## Mg2ZrLi (space group P4/mmm)
HSE06 results
calculated energy band gap: 0.00 eV

## B1 scandium mononitride
HSE06 results
calculated energy band gap: 0.93 eV
measured: band gap = 0.9 eV

## Ga3AlAsSb3 (space group P3m1), -3% uniaxial strain along [11-20]
PBEsol results
calculated energy band gap: 0.00 eV

## SrAlSn (space group P-6m2)
r²SCAN results
calculated energy band gap: 0.00 eV